1. BaSrSi4 [P2/m], neutral Si vacancy (site 1 of 2), 24-atom cell: DFT (PBEsol) DOS within ~0.4 eV of E_F 0.382 states/eV per atom
2. ordered W0.5Mo0.5O3 [Pmc2_1, no. 26], ultrathin sheet, N = 2 layers: r2SCAN meta-GGA (remark: doubtful) IP 8.0 eV
3. CdI2-type SnSe2, ultrathin sheet, N = 3 layers: r²SCAN+rVV10 electron affinity (EA) 5.3 eV; vs observed: SnSe2 (P-3m1): electron affinity = 5.18 eV (n-type)
4. ordered In0.5Al0.5B2N3 [Cm, no. 8], neutral B monovacancy (VB) (site 4 of 4), 36-atom simulation cell: DFT (PBEsol) M_tot per cell 0.957 μ_B, highest spin magnetic moment among all atomic sites 0.263 μ_B